1. bixbyite indium oxide (Ia-3), F-N pair (F_O–N_O), charge +1, spin 1/2, about C1 symmetry, nucleus: In with 5 O at 2.13 to 2.26 Å and 1 N at 2.20 Å, 2.2 Å from the atom with the most spin: PBEsol on HSE06 geometries (remark: the isotropic part lacks core polarization) isotropic hyperfine coupling constant a_iso for ¹¹⁵In -152 MHz, b(¹¹⁵In) (A∥ = a + 2b) -2.55 MHz
2. InGaZnO4 (P2/m), Se on O's site, Ga and Zn ordered in rows, charge +1, spin 1/2, on the O site with 2 Ga and 2 Zn at a mean 2.03 Å, about Cs symmetry, nucleus: In with 6 O at 2.12 to 2.27 Å, 3.44 Å from the atom with the most spin: PBEsol on HSE06 geometries (remark: this charge is never the stable one; the isotropic part lacks core polarization) isotropic hyperfine coupling constant a_iso for ¹¹⁵In -19.6 MHz, b(¹¹⁵In) (A∥ = a + 2b) -0.28 MHz